First-principles data

With RPBE on r2SCAN geometries, we obtain for Na diffusing by the vacancy mechanism in ScAl3 (#221) (on the Al sublattice, in a pair with one Al vacancy) (remark: the same calculation in r2SCAN missed its lab check) an extrinsic diffusion activation energy (fixed vacancy concentration) of 0.93 eV.

With rev-vdW-DF2, we obtain for a 5-layer stack of WS2 in AbA BcB CaC AbA CaC stacking (sites lettered from the bottom, anions in capitals) (remark: not checked against measurements) an E_VBM − E_vac (top side) of -5.347 eV and a CBM vs. vacuum (top surface) of -4.297 eV.

Calculations on the reaction O-SiH2(NEt2)* + N2O → O-SiH(NEt2)(OH)* + N2 (oxidant's insertion; following O-H* + SiH2(NEt2)2 → O-SiH2(NEt2)* + HNEt2; the grafted Si is bonded to one O of the surface) on α-cristobalite SiO2(101) with 4.9 single silanols per nm² (1.63 nm² cell) with ωB97M-V//r2SCAN+rVV10 (remark: not checked against measurements) yield an E_a from the adsorbed state of 2.22 eV, an apparent barrier referenced to separated reactants of 1.95 eV, a reverse barrier from the adsorbed products of 6.76 eV and an overall energy barrier including desorption (largest rise from any state to a later one) of 2.22 eV.

Calculations on Sb_Ga in free-standing monolayer GaTe with dielectric-dependent range-separated hybrid r2SCAN (remark: the defect holds the carrier little better than the perfect sheet does; such values missed their lab check) yield a double donor level (1+/2+) above E_v of 0.25 eV, a double donor level (1+/2+) below E_c of 2.58 eV and a position of the +2/+1 defect transition level relative to E_vac of -5.83 eV.